Calculated properties

1. KLuSeTe (Pmm2): GGA-PBE E<sub>f</sub> -1.26 eV per atom
2. HfZr<sub>2</sub>TiS<sub>8</sub> (P-4m2): GGA-PBE E<sub>f</sub> -1.21 eV per atom
3. AgCuO4 (Amm2): DFT-LDA (remark: doubtful: it includes the strain energy of another functional's geometry) E<sub>f</sub> -0.09 eV per atom
4. BiMn<sub>2</sub>NiO<sub>6</sub> (Cmcm): PBE+U E<sub>f</sub> -1.49 eV per atom
5. Li<sub>2</sub>PdO<sub>2</sub> (C2/m): GGA-PBE E<sub>f</sub> -1.14 eV per atom
6. Li<sub>2</sub>CdVF<sub>7</sub> (Imma): PBE+U E<sub>f</sub> -2.93 eV per atom
7. AlBP<sub>2</sub> (C2/m): PET-MAD-S 1.6 (machine-learned potential) E<sub>f</sub> -0.06 eV per atom
8. PtCu (P3m1): PET-MAD-S 1.6 (machine-learned potential) E<sub>f</sub> -0.11 eV per atom